Computed values

r2SCAN gives Ti2Cu5In (space group R-3m) a K_0 of 144 GPa. r2SCAN predicts that NdMnCuGe2 (space group P42/mmc) (remark: 4f moments left out) has a net magnetic moment μ of 0.74 Bohr magnetons per atom. r2SCAN gives chalcopyrite AgInS2 (space group I-42d) a ρ_calc of 4.84 g/cm3, an energy relative to competing phases of -31 meV atom⁻¹ and a crystal binding energy relative to isolated atoms of 3.37 eV atom⁻¹. As measured, it has a density of 5 g/cm³ (chalcopyrite, low-temperature form). an optimally tuned hybrid (PBE-based, with a spin-orbit correction) gives lithium thioindate (space group No. 8) a min. direct gap minus E_g (optimally tuned hybrid DFT) of 0.00 eV. r2SCAN+rVV10 predicts that Cs2Al2Sb2O7 (space group P-3m1) has a rigidity modulus of 26 GPa and a modulus of elasticity in tension of 67 GPa. HSE06 gives Ta2O5 (space group I-4m2) a calculated electronic band gap of 0.92 eV. Measurements on Ta2O5 (phase not stated) find a band gap of 3.9 eV. r2SCAN+rVV10 gives (ClOF3)2(Cl2) (space group No. 2) a calculated electronic band gap of 2.56 eV. r2SCAN predicts that MnCr2V3O6(OH)6 (space group No. 1) has a ρ_calc of 4.31 g/cm3, an energy relative to competing phases of 20 meV atom⁻¹ and a crystal binding energy relative to isolated atoms of 4.97 eV atom⁻¹. r2SCAN gives LiNiCr4S8 (space group No. 216) a V/N of 17.3 Å3/atom. r2SCAN+U predicts that Ba7Fe2O10 (space group No. 139) has a ΔH_f of -2.62 eV atom⁻¹. HSE06 predicts that Cs2AgLuBr6 (space group Fm-3m) has a V/N of 35.9 Å3/atom. r2SCAN predicts that RbMoReAs2 (space group P-6m2) has a net magnetic moment μ of 0.00 Bohr magnetons per atom.